Simulation summary

Crystal  System  Method  Remark  Energy of mixing from InTe and InS as such sheets [meV/atom]
In6TeS5  free-standing 2D crystal  PBEsol  doubtful: it includes the strain energy of another functional's geometry  8.196